First-principles data

Task: estimate the transition-state theory on optB88-vdW//r2SCAN+rVV10 result for the reaction O-H* + MoCl5 → O-MoCl4* + HCl at a full inhibitor layer of butyl(dimethylamino)dimethylsilane (bound by SiMe2(nBu)(NMe2) + H* → SiC6H15* + C2H7N; 2.1 per nm²) on amorphous SiO$_{2}$ with 4.1 OH/nm² (1.45 nm² periodic slab, gas held at 10 Pa) (remark: not checked against measurements; from a constrained structure, not a true saddle; one patch of a glass that a learned potential made; the slab has a lower form; with estimated vibrations).
Answer: log₁₀ of the net reaction rate per surface site (s⁻¹) at 250 °C, side reactions ignored -4.6, log₁₀ of the net reaction rate per surface site (s⁻¹) at 400 °C, side reactions ignored -3.7 and log₁₀ of the net reaction rate per surface site (s⁻¹) at 550 °C, side reactions ignored -3.1

Q: What does HISS give for N on O's site in amorphous In-Ga-Zn oxide (In:Ga:Zn = 2:1:1) (at an O site originally bonded to Ga at 1.84 Å, Zn at 1.86 Å, In at 2.14 Å) (remark: a learned potential made the glass; not checked against measurements, and a related check on crystals missed; one site in one model; includes a lasting rearrangement of the glass)?
A: The transition level (1+/1-) below E$_{c}$ is 0.73 eV and the transition level (1+/1-) above E$_{v}$ is 2.63 eV.

Task: estimate the harmonic transition-state theory on RPBE//rev-vdW-DF2 result for the reaction H2* → 2 H* on Co/Si-terminated CoSi2(110).
Answer: decadic logarithm of the forward rate coefficient in s⁻¹ at 200 °C 11.8, decadic logarithm of the forward rate coefficient in s⁻¹ at 300 °C 12.1, decadic logarithm of the forward rate coefficient in s⁻¹ at 400 °C 12.3, log10 of the reverse rate constant in s⁻¹ at 300 °C, per site at unit coverages 11.7 and common logarithm of the reaction probability per molecule striking the surface from the gas at 300 °C -1.2

Q: What does rev-vdW-DF2 give for O$_{3}$ on θ-TaN(0001) with a full NH layer in place of the next N layer (coverage 1.12 × 10¹⁴ cm⁻², molecular state) (remark: not checked against measurements; an idealized termination; at best metastable, as a reacted form is lower in r2SCAN+rVV10)?
A: The adsorption energy, defined as E(adsorbate/surface) − E(surface) − E(free adsorbate) is -1.30 eV.

Q: What does hybrid DFT (HSE06) give for La on Pt's site in free-standing monolayer 1T-PtSe2 (remark: such values missed their lab check)?
A: The donor level (1+/0) above E$_{v}$ is 0.13 eV, the donor level (1+/0) below E$_{c}$ is 1.85 eV, the Fermi-level position of the +1/0 charge-state transition, with the vacuum level as zero is -6.00 eV, the acceptor level (0/1-) above E$_{v}$ is 0.89 eV, the acceptor level (0/1-) below E$_{c}$ is 1.09 eV and the Fermi-level position of the 0/-1 charge-state transition, with the vacuum level as zero is -5.25 eV.

Task: estimate the r2SCAN ΔSCF on r2SCAN+rVV10 geometries result for a C atom (in C2H5O; bonded to 3 H and C) of reacted EtOH (split into C2H5O (on Si) and H (on N)) on clean (0001) surface of β-Si$_{3}$N$_{4}$ (coverage 0.67 × 10¹⁴ cm⁻²) (remark: its lab check passed, but had no case like this; the surface is metastable, as it has a lower form; other products may be lower).
Answer: carbon 1s ionisation energy referred to the adsorbate-free surface's vacuum level after calibration against a single measured line 289.96 eV

Task: estimate the B2GP-PLYP-D3(BJ)//ωB97X-D3(BJ) result for the gas-phase DI process e⁻ + B(NH$_{2}$)$_{3}$ → 2e⁻ + B(NH$_{2}$)$_{2}$⁺ + NH$_{2}$ (remark: not checked against measurements).
Answer: thermochemical threshold at 0 K 11.06 eV

Task: estimate the PBE0-D3(BJ)/SMD//B3LYP-D4 with no outer waters result for the formation of [Ni(C$_{6}$H$_{6}$NO$_{6}$)(H$_{2}$O)$_{2}$]⁻ from [Ni(H$_{2}$O)$_{6}$]²⁺ and C$_{6}$H$_{6}$NO$_{6}$³⁻ with release of 4 H$_{2}$O in aqueous solution (ligand, in any protonation state: nitrilotriacetate) (remark: the same calculation in ωB97M-V/SMD missed its lab check; the method's mean absolute error on like measurements is 8.8 log units).
Answer: log₁₀ K$_{bind}$ (25 °C) 32.6

Q: What does PBEsol + defect scattering theory give for a Ga$_\text{Al}$ center in nickel monoaluminide (space group Pm$\bar{3}$m, no. 221) (remark: not checked against measurements)?
A: The residual resistivity increase per at.% of defects, dilute limit is 0.112 μΩ cm per at.%.

Q: What does PBE0-D3(BJ)//ωB97X-D3(BJ) give for the gas-phase ion-pair formation e⁻ + SnCl4(SMe2) → SnCl3(SMe2)⁺ + Cl⁻ + e⁻ (remark: not checked against measurements)?
A: The thermochemical threshold at 0 K is 6.53 eV.

Q: What does CCSD(T)//ωB97X-D3(BJ) give for the gas-phase dissociative ionization e⁻ + OsCp → Os + Cp⁺ + 2 e⁻ (remark: not checked against measurements; some of this molecule's thresholds have a large triples correction; a structure keeps a stray imaginary mode)?
A: The thermochemical threshold at 0 K is 11.80 eV.

Q: What does LDA on r2SCAN+rVV10 geometries give for Be replacing Ga at the 180° (10$\bar{1}$0) DW in wurtzite-phase GaN (IDB* zigzag wall, q = -1, 99 Å² of wall per defect, wall kept planar as it moves) (remark: not checked against measurements)?
A: The E$_{b}$ of the pristine domain wall (same wall area) is 3.459 eV.

Task: estimate the DFT (r2SCAN) result for a Ga atom (with a share of the trapped electrons; neighbours O at 1.89, 1.91 and 2.00 Å; nearest metal In at 2.76 Å; 1.65 Å from the defect) at an O vacancy (charge 0; the missing O was bonded to 1 In, 2 Ga and 1 Zn; nearest metals Ga at 1.6 Å, In at 1.7 Å, Ga at 2.5 Å, Zn at 2.6 Å and In at 3.8 Å) in amorphous In-Ga-Zn-O (In:Ga:Zn = 1:2:1) (remark: such values missed their lab check; a learned potential made the glass; the sign means little, as η is near 1).
Answer: gallium-71 quadrupolar coupling C_Q -21.0 MHz and asymmetry parameter η of the electric field gradient tensor 0.98

Task: estimate the rev-vdW-DF2 result for a parallel bilayer of BN sliding from Ab Bc to Ab Ca stacking (at -4% biaxial strain, sites lettered from the bottom, anions in capitals) (remark: not checked against measurements).
Answer: lattice parameter fixed to that of the isolated monolayer at the same strain 2.408 Å, change in the vacuum-to-vacuum electric potential difference, top minus bottom -220.5 mV, 2D ferroelectric polarization (half the magnitude of the out-of-plane dipole change per area on switching) 0.976 pC/m, single-layer 2D elastic constant C$_{11}$ 371.9 N/m and single-layer 2D elastic constant C$_{12}$ 122.1 N/m

Task: estimate the a collision-limit estimate on PBE0-D3(BJ) result for the gas-phase reaction BBr3(NH2Me) → BBr3 + MeNH2 (remark: not checked against measurements).
Answer: upper limit of log10 k∞ (k∞ in s⁻¹) at 200 °C 3.0, upper limit of log10 k∞ (k∞ in s⁻¹) at 300 °C 5.7 and upper limit of log10 k∞ (k∞ in s⁻¹) at 400 °C 7.6

Q: What does rev-vdW-DF2 give for an ordered monolayer of the carboxylic acid C3H6O2 (R-COOH → RCOO* + ½ H2, R = ethyl) on bare Cu(100) (remark: not checked against measurements; a small difference, which magnifies errors)?
A: The energy change per molecule added on taking the packing density from 3.94 to 4.51 per nm² (negative if energy is released) is -1.2 eV and the energy change per molecule added on taking the packing density from 4.51 to 5.26 per nm² (negative if energy is released) is -1.1 eV.

Q: What does ωB97M-V//r2SCAN+rVV10 give for the reaction SnH3* → SnH* + H2(g) (elimination from an adsorbed fragment; the group's H leaves with one of its own H atoms) at the two atoms of one dimer (Si-SnH3 and Si-H) on 2×1-reconstructed Si(001), otherwise H-terminated (slab model with a 2.36 nm² lateral cell) (remark: not checked against measurements; the surface rearranged as it relaxed)?
A: The ΔE$_{rxn}$ (separated products) is 0.74 eV, the ΔE(ads. products), pre-desorption reaction energy is 0.63 eV and the desorption energy of the volatile product is 0.11 eV.

Task: estimate the ωB97X-D3(BJ) result for gaseous Mo(C4H6)(CO)2⁺ (doublet, cation of: (butadiene)dicarbonylmolybdenum) (remark: a ground state's spin is unsure).
Answer: lowest integrated Hirshfeld spin density on a single carbonyl ligand 0.05 and highest Hirshfeld spin population among the CO ligands 0.08

Q: What does r2SCAN ΔSCF on r2SCAN+rVV10 geometries give for a surface Rh atom (bonded to 9 Rh, and to 2 C of the adsorbate; 0.2 Å above the adsorbate-free surface's top heavy atom; one of 2 alike) beside intact adsorbed MgCp2 on adsorbate-free Rh (111) facet (coverage 1.01 × 10¹⁴ cm⁻²) (remark: its lab check passed, but had no case like this; partly dissociated, with a bond stretched by over 18%; at best metastable, as a reacted form is lower)?
A: The Rh 3d5/2 core-electron binding energy (CEBE) from E$_{F}$ on a scale anchored to one measured line is 306.97 eV, the Rh 3d5/2 relative binding energy (substrate line set to zero) is -0.25 eV, the initial-state part of BE(Rh 3d5/2) − BE(substrate Rh 3d5/2) is -0.39 eV and the Rh 3d5/2 core-level shift from the substrate line (final-state part only) is 0.14 eV.

Task: estimate the ωB97M-V//ωB97X-D3(BJ) result for the gas-phase dissociative ionization e⁻ + RhCp(SMe2) → Rh(SMe2)⁺ + Cp + 2 e⁻ (remark: not checked against measurements; a ground state's spin is unsure).
Answer: thermochemical threshold at 0 K 9.24 eV

Q: What does DFT (r2SCAN) give for a Ga atom (with a share of the trapped electrons; neighbours O at 1.94, 1.97 and 1.98 Å; nearest metal Zn at 2.55 Å; 1.5 Å from the defect) at an O vacancy (charge 0; the missing O was bonded to 1 Ga and 2 Zn; nearest metals Ga at 1.5 Å, Zn at 1.7 Å, Zn at 2.8 Å, In at 3.1 Å and Ga at 3.6 Å) in low-density amorphous structure of InGaZnO$_{4}$ at 4.75 grams per cubic centimetre (remark: a learned potential made the glass)?
A: The change in s-orbital occupation in the atomic sphere relative to the same atom in the defect-free structure is 0.13.

Task: estimate the PBE0-D3(BJ)/SMD//B3LYP-D4 result for the aqueous-phase oxidation of Ga(OH)$_{2}$(H$_{2}$O)-AsH$_{2}$ (a model cluster for GaAs) with H$_{2}$O$_{2}$ at the Ga-As bond (stepwise oxidation, etchant concentration 1 mol/L, no extra explicit H2O) (remark: this method missed its lab check; includes the metal's uptake of water; the metal may hold too few waters).
Answer: ΔG of the reactant complex vs. separated reactants (25 °C) 11.2 kJ/mol, Gibbs energy of the first transition state relative to the separated reactants (Ga-O forms, Ga-O breaks and H transfer, 25 °C) 62.6 kJ/mol, Gibbs free energy of the intermediate (bond intact, new non-water ligand on the metal) relative to the separated reactants at 25 °C 11.7 kJ/mol, Gibbs energy of the second transition state relative to the separated reactants (Ga-O forms, As-O forms, Ga-As breaks, O-O breaks and 2 H transfers, 25 °C) 102.2 kJ/mol and G$_{rel}$ of the product complex (25 °C, reference: infinitely separated reactants) -293.7 kJ/mol

Task: estimate the r2SCAN+rVV10 result for one CH4 molecule in amorphous SiC:H dielectric whose H atomic fraction is 42% (represented by Si$_{40}$C$_{44}$H$_{60}$) (guest at the transition state in a single cell's bottleneck, centred 1.1 Å from the closest atom of the undisturbed network, shortest nonbonded contact H···H = 1.73 Å) (remark: the glass is a bond-switching model).
Answer: harmonic vibrational frequency of the guest's highest mode with the glass atoms frozen 3300 cm⁻¹, 2nd highest harmonic frequency of the guest (host atoms fixed) 3180 cm⁻¹, 3rd highest harmonic vibrational wavenumber of the guest in the rigid glass 3140 cm⁻¹, guest harm. vib. freq. (4th highest, glass fixed) 3030 cm⁻¹, guest harm. vib. freq. (5th highest, glass fixed) 1570 cm⁻¹ and guest harm. vib. freq. (6th highest, glass fixed) 1550 cm⁻¹

Task: estimate the optB88-vdW//r2SCAN+rVV10 result for the reaction MoO2Cl2 → MoO2Cl2* (between the inhibitors) at a full inhibitor layer of butylamine (bound by BuNH2 → C4H10N* + ½ H2; 5.9 per nm²) on bare Mo(110) (1.54 nm² cell) (remark: not checked against measurements; the adsorbed precursor is ionized, so this holds only at about one per cell; the inhibitors move aside, over an unknown barrier; the top may be a constrained point on the way into the layer).
Answer: energy barrier with respect to the adsorbed state 2.26 eV

Q: What does PBEsol on HSE06 geometries give for the H$_\text{i}$–H$_\text{i}$ pair in monoclinic hafnium(IV) oxide (charge -1, spin 1/2, about Ci symmetry, nucleus: Hf with 7 O at 2.04 to 2.25 Å, 4.39 Å from the atom with the most spin, mean of 2 alike) (remark: this charge is never the stable one)?
A: The Voronoi atomic spin population ρ is 0.010 electrons.

Q: What does DFT (r2SCAN) give for an O atom (bonded to 2 Ga and 1 Zn; 3.51 Å from the defect) at interstitial H (charge +1; as a hydroxyl; nearest metals Zn at 2.3 Å, Zn at 2.4 Å, Zn at 2.5 Å, Zn at 2.8 Å and Zn at 3.2 Å) in amorphous Ga-Zn oxide (Ga:Zn = 1:1) (remark: not checked against measurements; a learned potential made the glass; without the cell's charged background, about 0.2 eV higher per unit of positive charge; with the core hole its sign may differ)?
A: The initial-state O 1s core-level binding energy shift relative to the O average in the defect-free film is -0.15 eV and the defect-induced initial-state shift in the O 1s binding energy of the same atom is 0.15 eV.

Q: What does DFT (r2SCAN) give for an H atom (of a hydroxyl; nearest O at 0.996 and 1.60 Å; its O has Zn at 2.12 Å (which has 5 O), In at 2.24 Å (6 O), In at 2.31 Å (6 O)) at interstitial H (charge -1; as a hydroxyl; nearest metals In at 2.3 Å, In at 2.5 Å, Zn at 2.5 Å, In at 2.6 Å and In at 2.8 Å) in amorphous In-Ga-Zn oxide (In:Ga:Zn = 4:2:3) (remark: such values missed their lab check, which had only other elements; a learned potential made the glass; metals trap two of the electrons, and in HSE06 such forms are almost never as stable as charge +1)?
A: The NQCC C_Q for ²H is 0.193 MHz and the asymmetry parameter η of the electric field gradient tensor is 0.08.

Task: estimate the HSE06 on r2SCAN geometries result for an O atom (bonded to 3 In and 1 Ga at 1.88 to 2.41 Å) in amorphous In-Ga-Zn oxide (In:Ga:Zn = 4:1:1) (defect-free, quenched sample 1) (remark: such values missed their lab check; a learned potential made the glass).
Answer: ¹⁷O C_Q -3.45 MHz

Task: estimate the B3LYP-D4/C-PCM result for the first transition state in the aqueous cleavage of the Ge-O bond of Ge(OH)3-OSiH3 (a cluster model of SiGe's oxide) by HF2⁻ (3 further explicit waters, etchant at 1 mol/L, associative path; at this point: Ge-F forms).
Answer: Ge–O(leaving group) distance 1.802 Å, imaginary frequency magnitude 88 cm⁻¹, forming Ge–F bond distance 2.483 Å and angle between the forming bond and the leaving-group bond 172 degrees

Task: estimate the DFT (r2SCAN) result for rhodium monotelluride (space group P6$_{3}$/mmc, no. 194) (r²SCAN geometry).
Answer: G/A (ballistic) across (0001) 0.903 ×10¹⁵ S/m², G/A (ballistic) across (10$\bar{1}$0) 0.654 ×10¹⁵ S/m², G/A (ballistic) across (11$\bar{2}$0) 0.669 ×10¹⁵ S/m² and G/A (ballistic) across (10$\bar{1}$1) 0.708 ×10¹⁵ S/m²

Q: What does RPBE//r2SCAN+rVV10 give for the etch step *PtCl3 + *Cl → PtCl4(g) (the Pt is an adatom, and takes Cl from the terrace) on Pt(111) with a terrace Cl density of 5.6 per nm² (periodic surface cell, 1.07 nm² in area) (remark: not checked against measurements; its electronic state is in doubt)?
A: The reaction energy with the adsorbed products as the final state is 0.42 eV and the reaction energy to the adsorbed product in its most stable configuration found is 0.38 eV.

Q: What does r2SCAN-D4//ωB97X-D3(BJ) give for the gas-phase dissociative ionization e⁻ + 4-FC6H4NH2 → C6H4F (SMILES Fc1cc[c]cc1) + NH2⁺ + 2 e⁻ (parent molecule: 4-fluoroaniline)?
A: The thermochemical threshold at 0 K is 15.24 eV.